Calculated properties

formula	symmetry	system	method	remark	result
BP:C (F-43m, [C] = 1.3×10²¹ cm⁻³, 3.12% of the P sublattice)	-	periodic array of neutral dopants, at the undoped r2SCAN lattice, no spin-orbit coupling	DFT-r2SCAN	the same calculation in HSE06 missed its lab check	theoretical change in the band gap (undoped host with as many holes in jellium) 0.020 eV; optical effective mass (undoped host with as many holes in jellium) 0.417 m_e; unscreened plasma energy (undoped host with as many holes in jellium) 2.11 eV
Ir growth on Ir(100) by thermal ALD with (EtCp)Ir(chd)–O3–H2 cycles	-	doses: 10 Pa for 2 s then 100 Pa for 10 s then 100 Pa for 10 s, with 5 s purges, chd: 1,3-cyclohexadiene	a mean-field microkinetic model on rev-vdW-DF2 (worse than guessing on published processes)	this model missed its lab check; the model has no sink for the precursor's carbon, so any that stays limits growth; no sign that the precursor is stable; the precursor may go on decomposing, so the real window may end far lower; the film may be impure; by-products leave only because the model's crowding weakens their binding; near this end, the outcome rests on a by-product's vapour pressure, which is very unsure; near this end, etching may be this functional's error	highest temperature of the ALD window (scanned from 50 to 400 °C) 350 °C
monoclinic HfO2(-111) hydroxylated to 2.3 bridged and 2.3 terminal OH groups/nm²	-	N atom (in C7H11HfN; bonded to 2 C and Hf, and to Hf of the surface) of the adsorbed product of the step O-H* + O-Hf(C5H5)(NMe2)2* → (O)2Hf(C5H5)(NMe2)* + HNMe2 (earlier: HfCp(NMe2)3 binds at O-H and loses NMe2 as HNMe2), coverage 0.76 per nm²	PBEsol ΔSCF on r2SCAN+rVV10 geometries	not checked against measurements; the product may have lower forms	core-level N 1s binding-energy shift (relative to N bonded to 2 C and Hf in gaseous HfCp(NMe2)3, a mean over 3 such atoms) 0.17 eV
H in the Σ = 5 (210) symmetric tilt boundary of fcc Al, tilt axis [001]	-	interstitial, 5.61 solute atoms per nm²	PBEsol + Landauer transport	the same calculation in r2SCAN missed its lab check on pure metals' clean boundaries; the solute changed the boundary's structure; may not be converged	specific resistance added to the clean boundary's 0.103 fΩ m²; specific resistance 0.489 fΩ m²; mean electron reflection probability 42.2 %; Landauer conductance per area 0.8631 ×10¹⁵ S/m²
oxygen vacancy with added NH near the interface of HfO2 on silicon(001)	-	0.3 Å into the amorphous HfO2 from interface 1, the upper (001) face of Si against HfO2	HISS	one site in one model; the defect moves or rebonds away from this site; a nearby site is lower; the passivant doesn't stay bonded at the defect; includes a wider rearrangement of the stack; its depth differs with its charge; not checked against measurements	binding energy (positive if bound) relative to a free NH radical (Fermi level at the VBM of Si) 8.32 eV; binding energy (positive if bound) relative to a free NH radical (Fermi level at mid-gap of Si) 6.91 eV
LaF3(0001) facet	-	ligand transfer F* + SiHCl(CH3)2 → H* + SiFCl(CH3)2, which hands H to a top La atom (originally bonded to 9 F), 1.33 nm² cell	r2SCAN+rVV10	not checked against measurements	adsorption energy before reaction (negative if bound) -0.62 eV; reaction energy (from the separated reactants to the separated products) 1.00 eV; reaction energy (from the separated reactants to the adsorbed products, before desorption) 0.34 eV; desorption energy of the gaseous product 0.65 eV
Ni2Al3	No. 164	F at a vacancy of Ni near Ni on Al's site, replacing one 1a Al atom	PBEsol + defect scattering theory	not checked against measurements	residual resistivity in the dilute limit (averaged over directions) 35.9 μΩ cm per at.%
amorphous gallium zinc oxide with an atomic Ga:Zn ratio of 5:1	-	Ga atom (with a share of the trapped electrons; neighbours O at 1.89, 1.91 and 1.96 Å; nearest metal Ga at 2.50 Å; 1.57 Å from the defect) at an O vacancy (charge 0; the missing O was bonded to 3 Ga; nearest metals Ga at 1.6 Å, Ga at 1.6 Å, Ga at 2.9 Å, Zn at 3.7 Å and Ga at 3.7 Å)	r2SCAN ΔSCF	not checked against measurements; a learned potential made the glass	core-level Ga 2p binding-energy shift (relative to its element's mean in the defect-free film) -0.90 eV
MgO	-	cobalt-on-magnesium substitution (Co_{Mg}), charge -1, spin 1, about Oh symmetry, nucleus: Mg with 6 O at 2.01 to 2.11 Å, 4.22 Å from the atom with the most spin, mean of 6 alike	DFT-HSE06	-	quadrupole coupling eQVzz/h of ²⁵Mg -4.42 MHz; field-gradient asymmetry η 0.00; net spin on the atom (in its Voronoi cell) 0.003 electrons; net s spin on the atom (in its PAW sphere) 0.001 electrons; net p spin on the atom (in its PAW sphere) 0.001 electrons
transition state for diffusion of F into the Ru/Si-terminated CsCl-type RuSi(110) surface	-	the most weakly bound atom of an adsorbed layer of 5.5 F atoms/nm² (4 per cell), with the others left on the surface, between its most stable site on the surface and that 2.15 to 4.3 Å deep	rev-vdW-DF2	the saddle leads to a state with a displaced host atom; the saddle leads to a state with another adatom moved	height of F above the clean surface's top atoms -0.99 Å; distance from F to the nearest Si 1.95 Å; distance from F to the nearest Ru 2.23 Å; distance from F to the nearest other F of the layer 3.08 Å; Bader charge of F -0.83 e
amorphous In-Zn oxide (In:Zn = 1:2)	-	O atom (neighbours Zn at 1.84 Å (which has 3 O), Zn at 1.89 Å (4 O), In at 2.02 Å (5 O); 3.56 Å from the defect) at an O vacancy (charge 0; the missing O was bonded to 1 In and 3 Zn; nearest metals Zn at 1.7 Å, In at 2.4 Å, Zn at 2.4 Å, Zn at 2.7 Å and Zn at 3.0 Å), 1 eV broadening, energy scale calibrated to ZnO's measured peak	LAK with a full core hole on r2SCAN geometries	such values missed their lab check; a learned potential made the glass	onset of the O K-edge absorption (where the cross-section reaches 0.25 Mb) 531.40 eV; centroid of the O K-edge absorption (over 528 to 548 eV) 538.53 eV; peak energy of the O K-edge absorption (1st of 3 peaks) 532.8 eV; peak energy of the O K-edge absorption (2nd of 3 peaks) 537.3 eV; peak energy of the O K-edge absorption (3rd of 3 peaks) 540.0 eV
Ga_i in amorphous W50Si20N30	-	relaxed from the largest voids, mean over sites	PBEsol on r2SCAN geometries	not checked against measurements; a learned potential made the glass; the glass settled further at some sites	solution energy (against bulk Ga) 0.41 eV